With PBEsol, we obtain for a (001)-oriented surface of TaRh2 (Cmcm, orthorhombic) (7.8 Å slab) a surface energy of 2.86 J/m².
With PBEsol, we obtain for a neutral Ge-on-Si antisite defect (site 3 of 5) in Sn3Ge4Si5 (Pm, monoclinic) (relative to the pure elements, supercell of 24 atoms) a formation energy of -0.07 eV.
With HSE06, we obtain for substitutional Na on the Si site (6-fold site) in Pt2Si3 (P63/mmc, hexagonal) (1 of 18 replaced) a density of states within about 0.4 eV of the Fermi level of 0.247 states/eV per atom.
With rev-vdW-DF2, we obtain for a sheet of 2H-CdI2 (P-3m1) (1 layer) an electron affinity of 4.12 eV.
With r2SCAN, we obtain for the (100) surface of epsilon-HFeO2 (Pmn21) (8.3 Å film) a net magnetic moment of 1.25 μB per atom.
With r2SCAN+rVV10, we obtain for substitutional Sb on the Se site in Ag2SeO3 (P21/c, monoclinic) (1 of 8 replaced) a net spin moment of the cell of 1 μB and a largest spin moment on one atom of 0.382 μB.
With HSE06, we obtain for substitutional Ag on the Ni site (14-fold site) in ScNi5Al4 (P4/mmm, tetragonal) (1 of 20 replaced) a density of states within about 0.4 eV of the Fermi level of 0.342 states/eV per atom.
With PBEsol, we obtain for a (11-20)-oriented surface of GdZnPO (R-3m, rhombohedral) (3.9 Å slab) a mean distance to the nearest neighbour of 2.221 Å, a distance between the film's outermost nuclei of 2.294 Å and a shortest distance between two atoms of 2.121 Å.
Calculations on Ta substituting for Sc in ScPdSi (P31m) (1 in 9) with PBEsol yield a density of states within about 0.4 eV of the Fermi level of 0.526 states/eV per atom.
With HSE06, we obtain for the (110) surface of Ag2In3 (C2/m) (9.0 Å film) (remark: doubtful: it includes the strain energy of another functional's geometry) a surface energy of 0.47 J/m².
With PBEsol, we obtain for Tl2HgSnTe4 (I-42m, tetragonal) a formation energy of -0.21 eV per atom.
With SevenNet-0 (machine-learned potential), we obtain for a neutral vacancy on the Ti sublattice (6-fold site) in BaTi2AlO6 (Cm, monoclinic) (relative to the pure elements, supercell of 30 atoms) (remark: doubtful: the cell, or its vacuum, may be too small for this result) a formation energy of 4.43 eV.